Simulation summary

CsRbLi₄BiSb in Pmm2, at 8 GPa by PET-OMat-S (machine-learned potential) => volume 23.9 Å³/atom
Li₄Cu in I4/mmm by RPA@r2SCAN => energy of formation 0.02 eV/atom